GGA-PBEsol predicts that zinc-blende ZnSe (space group F-43m) (-2% biaxial strain in the (001) plane) has a lowest Γ-point phonon frequency excluding acoustic modes (imaginary reported as negative) of 213.7 cm-1.

WC gives AuLa (space group Cmcm) (at 0.5 GPa) a lowest Γ-point phonon frequency excluding acoustic modes (imaginary reported as negative) of 63.14 cm-1.

r²SCAN predicts that TiHfPb2O6 (space group I4mm) (at 2.5 GPa) has a lowest Γ-point phonon frequency excluding acoustic modes (imaginary reported as negative) of -31.89 cm-1, an ε_∞ (isotropic average) of 6.160, an orientationally averaged refractive index in the long-wavelength limit of 2.482 and a Δn (n_e − n_o) of -0.045.

GGA-PBEsol gives B2AsSb (space group P-4m2) a lowest Γ-point phonon frequency excluding acoustic modes (imaginary reported as negative) of 152.2 cm-1.

EAM (force field) gives CuCo3 (space group C2/m) a lowest Γ-point phonon frequency excluding acoustic modes (imaginary reported as negative) of 126.1 cm-1.

GGA-PBEsol predicts that Sn2NiPd (space group P-3m1) has a lowest Γ-point phonon frequency excluding acoustic modes (imaginary reported as negative) of 136.0 cm-1.

PET-OMAD-S (machine-learned potential) predicts that L10 CuNi has a lowest Γ-point phonon frequency excluding acoustic modes (imaginary reported as negative) of 193.5 cm-1.

PET-OMAD-S (machine-learned potential) predicts that fcc ScH2 has a lowest Γ-point phonon frequency excluding acoustic modes (imaginary reported as negative) of 1043 cm-1.